DFT results

| Formula | Symmetry | Case | Theory | Remark | ⁷³Ge hyperfine principal value A_1 (ordered by increasing magnitude) [MHz] | Intermediate-magnitude principal value of the ⁷³Ge hyperfine tensor [MHz] | Principal component of A(⁷³Ge) with the largest absolute value [MHz] |
|---|---|---|---|---|---|---|---|
| Ge-I | - | W_Ge defect, at the measured lattice, charge -1, spin 1/2, about D2d symmetry, nucleus: Ge with 4 Ge at 2.45 Å, 6.18 Å from the atom with the most spin, mean of 8 alike | HSE06 hybrid DFT | the isotropic part lacks core polarization | 0.54 | 0.55 | 0.73 |
| rutile GeO2 | P4_2/mnm | Cu_Ge defect, charge -2, spin 1/2, about C2h symmetry, nucleus: Ge with 6 O at 1.83 to 1.96 Å, 3.38 Å from the atom with the most spin, mean of 2 alike | HSE06 hybrid DFT | the isotropic part lacks core polarization | -1.97 | -2.08 | -2.60 |
| zinc-blende SiGe | F-43m | Cr on Si's site, an ordered alloy, charge -1, spin 3/2, about C3v symmetry, nucleus: Ge with 4 Si at 2.40 to 2.41 Å, 6.06 Å from the atom with the most spin, mean of 6 alike | HSE06 hybrid DFT | may be spin-contaminated; the isotropic part lacks core polarization | 1.42 | 1.46 | 2.38 |